DFT results

r²SCAN+rVV10 run on Si(100) (2×1) reconstructed surface with every dimer atom capped by one H, reaction Si-H* + Si2H6 → Si-SiH3* + SiH4, 1.18 nm² of surface per supercell finished: Si-Si separation at the saddle point (bond formed in the reaction) = 2.46 Å, dTS(Si–H) of the bond formed in the reaction = 1.84 Å, Si–H separation at the saddle point for the bond that breaks = 1.85 Å, Si-Si distance at the transition state, for a bond that the reaction breaks = 2.48 Å, lower limit on the imaginary-mode wavenumber at the TS = 726 1/cm, zero-point vibrational energy (ZPVE) correction to the transition-state energy vs separated reactants = -0.03 eV